DFT results

Within r2SCAN+D3(BJ), BiSc3Se6 (Pm) (remark: without LO-TO splitting) is found to have a highest optical phonon frequency at Γ of 289 cm-1.